DFT results

HSE06 with spin–orbit coupling run on Na5ReO6 [C2/m], holes (remark: The holes are so heavy that they may hop rather than move in bands, which the calculation assumes) finished: Seebeck coefficient at 300 K and a carrier concentration of 1e+18 cm⁻³ = 873 uV/K, Seebeck coefficient at 300 K and a carrier concentration of 1e+19 cm⁻³ = 675 uV/K, Seebeck coefficient at 300 K and a carrier concentration of 1e+20 cm⁻³ = 477 uV/K, Seebeck coefficient at 300 K and a carrier concentration of 1e+21 cm⁻³ = 279 uV/K
r2SCAN with spin–orbit coupling run on strontium yttrium oxide (Sr3Y2O6) [I4/mmm], electrons in the conduction band finished: Seebeck coefficient at 300 K and a carrier concentration of 1e+18 cm⁻³ = -380 uV/K, Seebeck coefficient at 300 K and a carrier concentration of 1e+19 cm⁻³ = -192 uV/K, Seebeck coefficient at 300 K and a carrier concentration of 1e+20 cm⁻³ = -58 uV/K
r2SCAN with spin–orbit coupling run on WO2(SeO3) [Cc], electrons in the conduction band finished: Seebeck coefficient at 300 K and a carrier concentration of 1e+18 cm⁻³ = -760 uV/K, Seebeck coefficient at 300 K and a carrier concentration of 1e+19 cm⁻³ = -561 uV/K, Seebeck coefficient at 300 K and a carrier concentration of 1e+20 cm⁻³ = -364 uV/K, Seebeck coefficient at 300 K and a carrier concentration of 1e+21 cm⁻³ = -165 uV/K
HSE06 with spin–orbit coupling run on TeSe3O [P1], electrons in the conduction band finished: Seebeck coefficient at 300 K and a carrier concentration of 1e+18 cm⁻³ = -588 uV/K, Seebeck coefficient at 300 K and a carrier concentration of 1e+19 cm⁻³ = -391 uV/K, Seebeck coefficient at 300 K and a carrier concentration of 1e+20 cm⁻³ = -206 uV/K, Seebeck coefficient at 300 K and a carrier concentration of 1e+21 cm⁻³ = -68 uV/K
r2SCAN with spin–orbit coupling run on BaLaAuTeSe2 [Cmcm], holes finished: Seebeck coefficient at 300 K and a carrier concentration of 1e+18 cm⁻³ = 489 uV/K, Seebeck coefficient at 300 K and a carrier concentration of 1e+19 cm⁻³ = 295 uV/K, Seebeck coefficient at 300 K and a carrier concentration of 1e+20 cm⁻³ = 127 uV/K, Seebeck coefficient at 300 K and a carrier concentration of 1e+21 cm⁻³ = 31 uV/K
r2SCAN with spin–orbit coupling run on dicalcium stannate (Ca2SnO4) [Pbam], electrons in the conduction band finished: Seebeck coefficient at 300 K and a carrier concentration of 1e+18 cm⁻³ = -374 uV/K, Seebeck coefficient at 300 K and a carrier concentration of 1e+19 cm⁻³ = -186 uV/K, Seebeck coefficient at 300 K and a carrier concentration of 1e+20 cm⁻³ = -55 uV/K
HSE06 with spin–orbit coupling run on LaScO2S [P4mm], holes finished: Seebeck coefficient at 300 K and a carrier concentration of 1e+18 cm⁻³ = 520 uV/K, Seebeck coefficient at 300 K and a carrier concentration of 1e+19 cm⁻³ = 325 uV/K, Seebeck coefficient at 300 K and a carrier concentration of 1e+20 cm⁻³ = 154 uV/K, Seebeck coefficient at 300 K and a carrier concentration of 1e+21 cm⁻³ = 69 uV/K
r2SCAN with spin–orbit coupling run on titanium diantimonide (TiSb2) [I4/mcm], electrons in the conduction band (remark: The undoped crystal's own electrons and holes change the coefficient by 10 μV/K or more up to 10²¹ per cm³ at 300 K, up to 10²¹ at 600 K and up to 10²¹ at 900 K, and the second set's often at heavier doping and lower temperature too. Those values hang on the overlap, and on giving electrons and holes the same relaxation time. HSE06 gives these bands no gap) finished: Seebeck coefficient at 300 K and a carrier concentration of 1e+18 cm⁻³ = -22 uV/K, Seebeck coefficient at 300 K and a carrier concentration of 1e+19 cm⁻³ = -22 uV/K, Seebeck coefficient at 300 K and a carrier concentration of 1e+20 cm⁻³ = -24 uV/K, Seebeck coefficient at 300 K and a carrier concentration of 1e+21 cm⁻³ = -31 uV/K
r2SCAN with spin–orbit coupling run on CdZnTe2 [P-4m2], electrons finished: Seebeck coefficient at 300 K and a carrier concentration of 1e+18 cm⁻³ = -208 uV/K, Seebeck coefficient at 300 K and a carrier concentration of 1e+19 cm⁻³ = -69 uV/K
HSE06 with spin–orbit coupling run on CdCN3H6I3 [Cc], hole carriers finished: Seebeck coefficient at 300 K and a carrier concentration of 1e+18 cm⁻³ = 572 uV/K, Seebeck coefficient at 300 K and a carrier concentration of 1e+19 cm⁻³ = 377 uV/K, Seebeck coefficient at 300 K and a carrier concentration of 1e+20 cm⁻³ = 204 uV/K, Seebeck coefficient at 300 K and a carrier concentration of 1e+21 cm⁻³ = 74 uV/K
HSE06 with spin–orbit coupling run on potassium platinum hydride (K3PtH5) [P4/mbm], hole carriers finished: Seebeck coefficient at 300 K and a carrier concentration of 1e+18 cm⁻³ = 581 uV/K, Seebeck coefficient at 300 K and a carrier concentration of 1e+19 cm⁻³ = 383 uV/K, Seebeck coefficient at 300 K and a carrier concentration of 1e+20 cm⁻³ = 194 uV/K, Seebeck coefficient at 300 K and a carrier concentration of 1e+21 cm⁻³ = 57 uV/K
HSE06 with spin–orbit coupling run on lanthanum aluminum nitride (La2AlN3) [C2/c], electrons in the conduction band finished: Seebeck coefficient at 300 K and a carrier concentration of 1e+18 cm⁻³ = -525 uV/K, Seebeck coefficient at 300 K and a carrier concentration of 1e+19 cm⁻³ = -329 uV/K, Seebeck coefficient at 300 K and a carrier concentration of 1e+20 cm⁻³ = -154 uV/K, Seebeck coefficient at 300 K and a carrier concentration of 1e+21 cm⁻³ = -48 uV/K
r2SCAN with spin–orbit coupling run on TiRuIrGa [F-43m], electrons (remark: The undoped crystal's own electrons and holes change the coefficient by 10 μV/K or more up to 10²⁰ per cm³ at 300 K, up to 10²⁰ at 600 K and up to 10²¹ at 900 K, and the second set's often at heavier doping and lower temperature too. Those values, of which some even have their sign reversed, hang on the gap, and on giving electrons and holes the same relaxation time. HSE06 gives these bands a gap of 0.52 eV) finished: Seebeck coefficient at 300 K and a carrier concentration of 1e+18 cm⁻³ = 7 uV/K, Seebeck coefficient at 300 K and a carrier concentration of 1e+19 cm⁻³ = -79 uV/K, Seebeck coefficient at 300 K and a carrier concentration of 1e+20 cm⁻³ = -242 uV/K, Seebeck coefficient at 300 K and a carrier concentration of 1e+21 cm⁻³ = -99 uV/K
HSE06 with spin–orbit coupling run on anatase-type tantalum oxide nitride, hole carriers finished: Seebeck coefficient at 300 K and a carrier concentration of 1e+18 cm⁻³ = 495 uV/K, Seebeck coefficient at 300 K and a carrier concentration of 1e+19 cm⁻³ = 299 uV/K, Seebeck coefficient at 300 K and a carrier concentration of 1e+20 cm⁻³ = 124 uV/K, Seebeck coefficient at 300 K and a carrier concentration of 1e+21 cm⁻³ = 35 uV/K
HSE06 with spin–orbit coupling run on strontium zirconium oxide (Sr4Zr3O10) [I4/mmm], hole carriers finished: Seebeck coefficient at 300 K and a carrier concentration of 1e+18 cm⁻³ = 620 uV/K, Seebeck coefficient at 300 K and a carrier concentration of 1e+19 cm⁻³ = 423 uV/K, Seebeck coefficient at 300 K and a carrier concentration of 1e+20 cm⁻³ = 240 uV/K, Seebeck coefficient at 300 K and a carrier concentration of 1e+21 cm⁻³ = 122 uV/K
HSE06 with spin–orbit coupling run on calcium iridium boride (CaIr2B2) [Fddd], electrons in the conduction band finished: Seebeck coefficient at 300 K and a carrier concentration of 1e+18 cm⁻³ = 6 uV/K, Seebeck coefficient at 300 K and a carrier concentration of 1e+19 cm⁻³ = 6 uV/K, Seebeck coefficient at 300 K and a carrier concentration of 1e+20 cm⁻³ = 5 uV/K, Seebeck coefficient at 300 K and a carrier concentration of 1e+21 cm⁻³ = 1 uV/K